Calculated properties

| crystal | space group | case | method | result |
|---|---|---|---|---|
| LiBr | F-43m | - | r2SCAN | lattice constant a 5.848 angstrom |
| Na3LiI4 | Cmmm | - | HSE06 | lattice constant a 9.029 angstrom; unit cell dimension b 12.74 angstrom; c-axis length 4.498 angstrom |
| SrBiF₅ (strontium bismuth fluoride) | C2/c | - | HSE06 | lattice constant a 4.382 angstrom; unit cell dimension b 16.09 angstrom; c-axis length 5.848 angstrom; density 6.318 g/cm3; nearest-neighbor distance averaged over all atoms 2.382 angstrom; cell angle beta (conventional cell) 93.22 deg |
| CoNi₃Si₈ (cobalt nickel silicide) | Fmmm | As(Si) center, substituted fraction x = 1/16 | r2SCAN | lattice constant a 7.590 angstrom; unit cell dimension b 7.607 angstrom; c-axis length 10.81 angstrom; mean dopant-site bond length (CN = 4) 2.371 angstrom; relative variation of the volume per atom 2.090 % |